Simulation summary

formula & system & functional & remark & result \\
\hline
Langmuir-Hinshelwood step hfac* + H$_2$O* → Hhfac* + OH* on Ir(111) & Hhfac: hexafluoroacetylacetone (enol), hfac: hexafluoroacetylacetonate & harmonic transition-state theory on r2SCAN+rVV10//rev-vdW-DF2 & the same calculation in rev-vdW-DF2 missed its lab check on barriers; a lower minimum lies just before the saddle & lg(k$_f$/s⁻¹) at 200 °C, site-normalised, unit coverages 9.1; lg(k$_f$/s⁻¹) at 300 °C, site-normalised, unit coverages 9.6; lg(k$_f$/s⁻¹) at 400 °C, site-normalised, unit coverages 9.9 \\
H transfer from adsorbed Hacac to the Ru(0001) surface to form adsorbed acetylacetonate & Hacac: acetylacetone (enol), acac: acetylacetonate & harmonic transition-state theory on optB88-vdW//rev-vdW-DF2 & the same calculation in rev-vdW-DF2 missed its lab check on barriers & log10(k$_1$/s⁻¹), forward step, T = 200 °C 7.7; log10(k$_1$/s⁻¹), forward step, T = 300 °C 8.7; log10(k$_1$/s⁻¹), forward step, T = 400 °C 9.4; log10 of the reverse reaction rate per site in s⁻¹ at unit coverages and 300 °C 3.1; common logarithm of the reaction probability per molecule striking the surface from the gas at 300 °C 0.0 \\
Ta(CO)$_2$* → Ta(CO)* + CO* on Al-terminated Al$_3$Ta(110) & - & harmonic transition-state theory on r2SCAN+rVV10//rev-vdW-DF2 & the same calculation in rev-vdW-DF2 missed its lab check on barriers & log10(k$_1$/s⁻¹), forward step, T = 200 °C -3.5; log10(k$_1$/s⁻¹), forward step, T = 300 °C -0.7; log10(k$_1$/s⁻¹), forward step, T = 400 °C 1.3; log10 of the reverse reaction rate per site in s⁻¹ at unit coverages and 300 °C 9.5 \\
cyclo[CH(O)CHCHCHCHCH]* → C$_6$H$_6$* + O* on Mo(321) & - & harmonic transition-state theory on RPBE//rev-vdW-DF2 & - & log10(k$_1$/s⁻¹), forward step, T = 200 °C 11.7; log10(k$_1$/s⁻¹), forward step, T = 300 °C 12.0; log10(k$_1$/s⁻¹), forward step, T = 400 °C 12.3; log10 of the reverse reaction rate per site in s⁻¹ at unit coverages and 300 °C -2.2 \\
reaction SiIN(CH3)2* → SiN(CH3)2* + I* on Si-terminated ZrSi2(021) (axes c < a < b) & - & harmonic transition-state theory on RPBE//rev-vdW-DF2 & - & log10(k$_1$/s⁻¹), forward step, T = 200 °C 10.6; log10(k$_1$/s⁻¹), forward step, T = 300 °C 11.0; log10(k$_1$/s⁻¹), forward step, T = 400 °C 11.2; log10 of the reverse reaction rate per site in s⁻¹ at unit coverages and 300 °C 2.3 \\
dissociation of adsorbed CH$_3$CCHC into adsorbed CH$_2$CCHC and H on the Co/Si-terminated CoSi(100) surface & - & harmonic transition-state theory on optB88-vdW//rev-vdW-DF2 & the same calculation in rev-vdW-DF2 missed its lab check on barriers & log10(k$_1$/s⁻¹), forward step, T = 200 °C 5.2; log10(k$_1$/s⁻¹), forward step, T = 300 °C 6.6; log10(k$_1$/s⁻¹), forward step, T = 400 °C 7.5; log10 of the reverse reaction rate per site in s⁻¹ at unit coverages and 300 °C 10.2 \\
the reaction TiI4* → TiI3* + I* on Si/Ti-terminated C54-TiSi2(131) (axes a < b < c) & - & harmonic transition-state theory on rev-vdW-DF2 & this method missed its lab check on barriers; the saddle has no imaginary mode on a rigid slab; it probably has a faster way to split & log10(k$_1$/s⁻¹), forward step, T = 200 °C 12.2; log10(k$_1$/s⁻¹), forward step, T = 300 °C 12.2; log10(k$_1$/s⁻¹), forward step, T = 400 °C 12.3; log10 of the reverse reaction rate per site in s⁻¹ at unit coverages and 300 °C 6.9; common logarithm of the reaction probability per molecule striking the surface from the gas at 300 °C 0.0 \\
MoN(PF$_3$)* dissociation to Mo(PF$_3$)* and N* on β-Mo$_2$N(001) (Mo/N termination) & - & harmonic transition-state theory on RPBE//rev-vdW-DF2 & - & log10(k$_1$/s⁻¹), forward step, T = 200 °C 1.8; log10(k$_1$/s⁻¹), forward step, T = 300 °C 3.7; log10(k$_1$/s⁻¹), forward step, T = 400 °C 5.0; log10 of the reverse reaction rate per site in s⁻¹ at unit coverages and 300 °C 4.5 \\